{"compound": "TiSn3Se8", "space_group": "P-3m1, No. 164", "method": "HSE06 hybrid DFT", "remark": "doubtful: it includes the strain energy of another functional's geometry", "formation energy [eV/atom]": -0.57}
{"compound": "WZnAl2", "space_group": "I-4m2, No. 119", "method": "MS-PBEl", "formation energy [eV/atom]": -0.09}
{"compound": "Sc5In2N7", "space_group": "C2/m, No. 12", "system": "C2/m order with 33% unlike pairs", "method": "PET-OMAD-S (machine-learned potential)", "formation energy [eV/atom]": -1.43}
{"compound": "Ir2Cu3Al3", "space_group": "P3m1, No. 156", "method": "DFT (PBEsol)", "formation energy [eV/atom]": -0.34}
{"compound": "MoFe2AuN", "space_group": "P4/mmm, No. 123", "method": "mBEEF", "formation energy [eV/atom]": -0.09}
{"compound": "MgRhCuZn", "space_group": "Pmmm", "method": "HSE06 hybrid DFT", "remark": "doubtful: it includes the strain energy of another functional's geometry", "formation energy [eV/atom]": -0.43}
{"compound": "Ti2V2C3", "space_group": "R3m, No. 160", "method": "r2SCAN meta-GGA", "remark": "doubtful: it includes the strain energy of another functional's geometry", "formation energy [eV/atom]": -0.72}
{"compound": "Zn7HgSe7Te", "space_group": "P3m1, No. 156", "method": "TM", "remark": "doubtful: it includes the strain energy of another functional's geometry", "formation energy [eV/atom]": -0.49}
{"compound": "In5N3As2", "space_group": "I4/mmm, No. 139", "method": "PET-OMAD-S (machine-learned potential)", "formation energy [eV/atom]": 0.39}
{"compound": "HfAg4Zn", "space_group": "F-43m, No. 216", "method": "PET-OMat-S (machine-learned potential)", "formation energy [eV/atom]": 0.16}
{"compound": "HfCo2P2", "space_group": "I4/mmm", "method": "r2SCAN meta-GGA", "formation energy [eV/atom]": -0.83}
{"compound": "MgAl2Se4", "space_group": "Aem2", "method": "DFT (PBEsol)", "formation energy [eV/atom]": -0.93}
{"compound": "Ba2BiNbO6", "space_group": "R3", "method": "r2SCAN+rVV10", "formation energy [eV/atom]": -2.70}
{"compound": "Hf2Sn2S5Se3", "space_group": "P3m1, No. 156", "method": "PET-OMat-S+D3(BJ) (machine-learned potential)", "formation energy [eV/atom]": -1.01}
{"compound": "Sn3Cu2AgS8", "space_group": "R-3m", "method": "DFT (PBEsol)", "formation energy [eV/atom]": -0.36}
{"compound": "FeAu", "space_group": "Pm-3m, No. 221", "method": "PET-OMat-S (machine-learned potential)", "remark": "not the ground state", "formation energy [eV/atom]": 0.24}
{"compound": "CaPt3CuB", "space_group": "P6/mmm, No. 191", "method": "r2SCAN meta-GGA", "formation energy [eV/atom]": -0.72}
{"compound": "Y3PdNiCuGa3", "space_group": "P-6, No. 174", "method": "SevenNet-0 (machine-learned potential)", "remark": "doubtful: it relaxed to a cell whose proportions differ from the given one's by over 8%", "formation energy [eV/atom]": -0.69}
{"compound": "Sr3SnS", "space_group": "Pm-3m, No. 221", "method": "DFT (PBEsol)", "formation energy [eV/atom]": -1.12}
{"compound": "C2H8ClN", "space_group": "C2/m, No. 12", "method": "N12", "remark": "doubtful: it includes the strain energy of another functional's geometry", "formation energy [eV/atom]": -0.34}
{"compound": "Ta2WNbSe8", "space_group": "P-6m2, No. 187", "method": "vdW-DF3-opt1", "remark": "doubtful: it includes the strain energy of another functional's geometry", "formation energy [eV/atom]": -0.76}
{"compound": "C18H12N2O2", "space_group": "P-1, No. 2", "method": "OFR2", "remark": "doubtful: it includes the strain energy of another functional's geometry", "formation energy [eV/atom]": -0.11}
{"compound": "LaAuZnSb2", "space_group": "P3m1, No. 156", "method": "PET-OMat-S (machine-learned potential)", "formation energy [eV/atom]": -0.58}
{"compound": "Y3NiAl3Ge2", "space_group": "P-62m, No. 189", "method": "DFT-LDA", "formation energy [eV/atom]": -0.83}